Computed values

At the r²SCAN level, In2O3/Al2O3-doped ZnO glass (15.2 mol% In2O3 and 6.1 mol% Al2O3) (remark: a learned potential made the glass) shows a static dielectric constant of 13.9. At the r²SCAN level, Si0.81Sr0.19O1.81 glass (remark: a learned potential made the glass) shows a static dielectric constant of 6.03. According to r²SCAN, SiOxNy glass (N/(N+O) = 0.59) (remark: a learned potential made the glass) has a static dielectric constant of 6.51. At the r2SCAN with HSE06's shift level, SnO2-Al2O3-SiO2 glass (14.5 mol% SiO2 and 11.7 mol% Al2O3, balance SnO2) (remark: a learned potential made the glass) shows a refractive index at 633 nm of 1.958. According to r2SCAN+rVV10, Si0.72B0.28OxNy glass (N/(N+O) = 0.24) (remark: a learned potential made the glass) has a density of 2.188 g/cm³, a Young's modulus of 73.3 GPa, a mean coordination of the cations of 3.66, a mean bond length of 1.596 Å and a formation energy of -2.33 eV/atom. At the r²SCAN level, As27Ge22Se42Te9 glass (remark: a learned potential made the glass) shows a static dielectric constant of 12.8. According to r²SCAN, amorphous Ta59Y41 oxide (remark: a learned potential made the glass) has a static dielectric constant of 19.7. According to r²SCAN, amorphous Al76Zr15Si9 oxynitride with 6% N (remark: a learned potential made the glass) has a static dielectric constant of 10.7. According to r2SCAN+rVV10, As27S5Se68 glass (remark: a learned potential made the glass) has a density of 4.247 g/cm³, a Young's modulus of 13.0 GPa, a mean coordination of 2.27, a mean bond length of 2.395 Å and a formation energy of 0.00364 eV/atom. At the r2SCAN with HSE06's shift level, Si0.76Li0.24O1.64 glass (remark: a learned potential made the glass) shows a theoretical Tauc gap of 7.11 eV and a refractive index at 633 nm of 1.485. At the r2SCAN+rVV10 level, Nb2O5-TiO2-Ga2O3 glass (42.5 mol% TiO2 and 11.8 mol% Ga2O3, balance Nb2O5) (remark: a learned potential made the glass) shows a density of 4.357 g/cm³, a Young's modulus of 80.3 GPa, a mean coordination of the cations of 5.39, a mean bond length of 1.941 Å and a formation energy of -2.84 eV/atom. According to r²SCAN, amorphous Co71Nb14Ta9Cr6 (remark: a learned potential made the glass) has a density of 9.852 g/cm³, a mean coordination of 12.5, a mean bond length of 2.616 Å and a formation energy of 0.0952 eV/atom. At the r2SCAN with HSE06's shift level, Sb13Se76Si11 glass (remark: a learned potential made the glass) shows a refractive index at 1550 nm of 2.732. At the r2SCAN with HSE06's shift level, Nb0.51Ta0.49O2.5 glass (remark: a learned potential made the glass) shows a theoretical Tauc gap of 4.23 eV and a refractive index at 633 nm of 2.153. According to r²SCAN, Ge36S64 glass (remark: a learned potential made the glass) has a static dielectric constant of 7.24. According to r2SCAN with HSE06's shift, TiO2-La2O3-GeO2 glass (27.6 mol% GeO2 and 14.9 mol% La2O3, balance TiO2) (remark: a learned potential made the glass) has a theoretical Tauc gap of 4.38 eV and a refractive index at 633 nm of 2.094. According to r²SCAN, Ge38In12Te50 glass (remark: a learned potential made the glass) has a static dielectric constant of 30.0. According to r2SCAN with HSE06's shift, amorphous Ge27Sb17Te56 (remark: a learned potential made the glass; this method failed a lab check: Tauc gap, between like materials) has a theoretical Tauc gap of 0.532 eV. At the r2SCAN+rVV10 level, In0.6Sn0.4O1.7 glass (remark: a learned potential made the glass) shows a density of 6.801 g/cm³, a Young's modulus of 121 GPa, a mean coordination of the cations of 5.80, a mean bond length of 2.127 Å and a formation energy of -1.78 eV/atom. According to r2SCAN+rVV10, Al2O3-SiO2-Na2O glass (34.1 mol% Al2O3 and 17.4 mol% Na2O, balance SiO2) (remark: a learned potential made the glass) has a density of 2.574 g/cm³, a Young's modulus of 82.3 GPa, a mean coordination of the cations of 4.45, a mean bond length of 1.920 Å and a formation energy of -2.99 eV/atom. At the r2SCAN with HSE06's shift level, amorphous Si27Te73 (remark: a learned potential made the glass) shows a refractive index at 1550 nm of 3.111. According to r²SCAN, Sn0.73Ga0.2In0.07O1.865 glass (remark: a learned potential made the glass) has a static dielectric constant of 14.2. At the r2SCAN+rVV10 level, In0.67Ga0.33O1.5 glass (remark: a learned potential made the glass) shows a density of 6.365 g/cm³, a Young's modulus of 101 GPa, a mean coordination of the cations of 5.22, a mean bond length of 2.080 Å and a formation energy of -1.84 eV/atom. According to r2SCAN with HSE06's shift, amorphous Ta69La31 oxide (remark: a learned potential made the glass) has a theoretical Tauc gap of 4.93 eV and a refractive index at 633 nm of 2.054. At the r²SCAN level, B2O3/Al2O3/La2O3-doped SiO2 glass (11 mol% B2O3, 7.9 mol% Al2O3 and 3 mol% La2O3) (remark: a learned potential made the glass) shows a static dielectric constant of 4.54. At the r2SCAN with HSE06's shift level, amorphous Ge22Sb10Se39Te29 (remark: a learned potential made the glass) shows a refractive index at 1550 nm of 3.210. At the r2SCAN+rVV10 level, In2O3/Al2O3-doped ZnO glass (14.5 mol% In2O3 and 6 mol% Al2O3) (remark: a learned potential made the glass) shows a density of 5.691 g/cm³, a Young's modulus of 100 GPa, a mean coordination of the cations of 4.50, a mean bond length of 2.019 Å and a formation energy of -1.78 eV/atom. At the r²SCAN level, Si0.67Al0.33OxNy glass (N/(N+O) = 0.38) (remark: a learned potential made the glass) shows a static dielectric constant of 6.92. At the r2SCAN+rVV10 level, Al2O3-HfO2-La2O3 glass (41.3 mol% HfO2 and 15.1 mol% La2O3, balance Al2O3) (remark: a learned potential made the glass) shows a density of 5.693 g/cm³, a Young's modulus of 121 GPa, a mean coordination of the cations of 5.44, a mean bond length of 2.071 Å and a formation energy of -3.48 eV/atom. At the r²SCAN level, In2O3-SiO2-MgO glass (28.8 mol% SiO2 and 27.3 mol% MgO, balance In2O3) (remark: a learned potential made the glass) shows a static dielectric constant of 13.4. According to r2SCAN+rVV10, amorphous Zn66Hf25W9 oxide (remark: a learned potential made the glass) has a density of 7.074 g/cm³, a Young's modulus of 109 GPa, a mean coordination of the cations of 4.90, a mean bond length of 2.016 Å and a formation energy of -2.33 eV/atom. At the r2SCAN with HSE06's shift level, In0.5Zn0.3Ga0.2O1.35 glass (remark: a learned potential made the glass) shows a refractive index at 633 nm of 2.089.